Calculated properties

W4SSe7 (space group P3m1) (-2% uniaxial strain along [11-20]) was studied in LAK, where its calculated E_gap equals 0.9 eV. PbAlGeH (space group P3m1) (+3% uniaxial deformation along [0001]) was studied in DFT (LDA), where its calculated E_gap equals 0.0 eV. Within DFT-PBE, HfTiO₄ (space group Pmmn) (at 10 gigapascals) is found to have a calculated E_gap of 2.3 eV. Experiment gives HfTiO4 (orthorhombic, Pbcn) an optical gap of 3.42 eV (film, annealed, indirect allowed transition, XPS Hf:Ti 0.38:0.62, optical absorption). Y₃InN₄ (space group R3̄m) was studied in r2SCAN0, where its calculated E_gap equals 2.9 eV. Na2VAlO4 (space group C2/m) (spins alternating (001) planes) was studied in HSE03, where its calculated E_gap equals 2.5 eV. Within DFT-PBE, KAu₃NI (space group P3m1) is found to have a calculated E_gap of 0.0 eV. CdZn₅S₃Se₃ (space group Cm) was studied in DFT (LDA), where its calculated E_gap equals 1.0 eV. Y₂GeSiO₇ (space group Cm) (+2% uniaxial deformation along [001]) was studied in HSE06@PBE, where its calculated E_gap equals 6.3 eV. Within HSE06@PBE, BaHfO₂S (space group P4/mmm) (keeping the PbHfO₂S lattice) is found to have a calculated E_gap of 3.4 eV. NbTiCSi (space group P4/mmm) (at 1.5 gigapascals) was studied in DFT-PBEsol, where its calculated E_gap equals 0.0 eV. gamma-HAlO₂ (space group Cmc2₁) was studied in HSE06@PBE, where its calculated E_gap equals 7.2 eV. Within DFT-PBE, CaPdCoSb₂ (space group P4̄m2) is found to have a calculated E_gap of 0.0 eV. Within rSCAN, SnHgSeTe (space group Pmm2) is found to have a calculated E_gap of 0.0 eV. Within LAK, NbCo2 (space group P-3m1) (on the lattice of VCo2) is found to have a calculated E_gap of 0.0 eV. Experiment gives unstrained NbCo2 (MgCu2 type, Fd-3m) a band gap of 0 eV (a metal, no gap). SnWO₅ (space group Cm) was studied in mBJ, where its calculated E_gap equals 3.1 eV. Within DFT-PBE, HfSnO4 (space group Cmmm) (-0.5% uniaxial strain along [001]) is found to have a calculated E_gap of 2.2 eV. Within DFT-PBEsol, TaWCo₆ (space group P4/mmm) (-2.4% uniaxial deformation along [110]) is found to have a calculated E_gap of 0.0 eV. Zn₃CTe (space group Pmmm) (at 8 gigapascals) was studied in DFT-PBE, where its calculated E_gap equals 0.0 eV. Within SCAN, NbRh (space group Pmma) (-1% uniaxial deformation along [010]) is found to have a calculated E_gap of 0.0 eV. As measured, unstrained NbRh (B19, Pmma) has a band gap of 0 eV (a metal, no gap). Within DFT-PBEsol, HfW₂CN₂ (space group P3m1) (at 12 gigapascals) is found to have a calculated E_gap of 0.0 eV. Within DFT-HSE06, zincblende SiGe is found to have a calculated E_gap of 1.2 eV. As measured, Si0.5Ge0.5 (alloy, amorphous) has an optical gap of 1.43 eV (film, hydrogenated a-Si,Ge:H, about 50 at.% Ge, magnetron sputtered, Tauc plot). Within HSEsol, AgCuHgI₄ (space group P222) is found to have a calculated E_gap of 1.6 eV. Within DFT-PBE, BiGaAl₂Sb₄ (space group P4̄m2) (keeping the InGaAl₂Sb₄ lattice) (remark: doubtful: the gap is so narrow that the bands may be crossed or inverted) is found to have a calculated E_gap of 0.1 eV. BaGeBr₄ (space group P4/nmm) was studied in DFT (LDA), where its calculated E_gap equals 2.2 eV. Within TPSS, 4H-SiC is found to have a calculated E_gap of 2.4 eV. In experiments on it, the band gap is 3.23 eV (4H, 300 K). Within HSE06@PBE, InAlSeTe (space group P3m1) ((0001)-plane biaxial strain: -0.8%) is found to have a calculated E_gap of 1.0 eV. Ga₂Si₂O₇ (space group C2/c) was studied in TPSS, where its calculated E_gap equals 4.2 eV. Within DFT (LDA), AgTaNbMo₃ (space group Cmm2) is found to have a calculated E_gap of 0.0 eV. Within DFT-PBE, Hf4SSe5Te2 (space group P3m1) is found to have a calculated E_gap of 0.0 eV. Within DFT-HSE06, TiNF (space group F4̄3m) (keeping the HfNF lattice) is found to have a calculated E_gap of 2.8 eV. Within rev-vdW-DF2, a nanosheet of GeSb₂S₄ (+0.5% equibiaxial in-plane strain) (remark: doubtful: the gap is so narrow that the bands may be crossed or inverted) is found to have a calculated E_gap of 0.0 eV. K₂ZrMoO₆ (space group P4/mmm) (at 4 gigapascals) was studied in SCAN, where its calculated E_gap equals 0.0 eV.